Computed values

## GeSi₂C₂Sn (P3m1)
DFT-PBEsol results
formation energy per atom: 0.47 eV per atom

## BiSbTe₃ (Immm)
DFT-PBE results
formation energy per atom: -0.02 eV per atom

## Sn2GeSi (P3m1)
DFT-PBE results
formation energy per atom: 0.16 eV per atom

## Ba₃CaF₄Cl₄ (I4mm)
PET-MAD-S 1.6 (machine-learned potential) results
formation energy per atom: -3.61 eV per atom

## In2ScGaO6 (R3)
DFT-r2SCAN results
formation energy per atom: -2.37 eV per atom

## Ba6Sr6Pb4SO3 (Fmm2)
SevenNet-0 (machine-learned potential) results
formation energy per atom: -1.35 eV per atom

## K₂AuAs (Cmcm)
DFT-r2SCAN results
remark: doubtful: it includes the strain energy of another functional's geometry
formation energy per atom: -0.63 eV per atom

## Mg₂SnSiN₄ (I-4)
MACE-MPA-0 (machine-learned potential) results
formation energy per atom: -0.78 eV per atom

## ilmenite-type MgGeO3 (R-3)
r²SCAN+rVV10 results
remark: doubtful: it includes the strain energy of another functional's geometry
formation energy per atom: -2.45 eV per atom
measured: MgGeO3 (phase not stated): formation enthalpy -1208.3 kJ/mol (298 K)

## monoclinic InGaO₃ (C2/m)
DFT-r2SCAN results
formation energy per atom: -1.97 eV per atom

## indium nitride
PW91 results
remark: doubtful: it includes the strain energy of another functional's geometry
formation energy per atom: 0.08 eV per atom
measured: formation enthalpy -19.3 kJ/mol (wurtzite)

## Al6P2NAs3 (P31m)
SCAN results
formation energy per atom: -0.70 eV per atom

## Sr2MnSnO6 (P-3m1)
DFT-r2SCAN results
remark: doubtful: it includes the strain energy of another functional's geometry
formation energy per atom: -2.39 eV per atom

## Zr₃TaSi₂Ge₂ (Fmmm)
PET-OMAD-S (machine-learned potential) results
formation energy per atom: -0.52 eV per atom

## CoNi3B2 (Fmm2)
DFT-PBE results
formation energy per atom: -0.26 eV per atom

## hafnium triselenide, atomically thin sheet
DFT-PBEsol results
formation energy per atom: -1.02 eV per atom